Calculated properties

[HSE06] Li2P3 (space group C2/m, no. 12), at 3 GPa: computed smallest direct gap = 1.466 eV
[PBEsol] Al2AsSb (space group R3m, no. 160): computed smallest direct gap = 0.468 eV
[HSE06] PbSi3C4 (space group P3m1, no. 156): computed smallest direct gap = 2.125 eV
[GW (G₀W₀@PBE)] Cs2GeCl3I3 (space group R3m), +1.5% uniaxial strain along [0001]: computed smallest direct gap = 1.470 eV